Computed values

With r2SCAN, we obtain for monoclinic Ga3Pr5 (Cm, monoclinic) an enthalpy of formation of -0.51 eV/atom.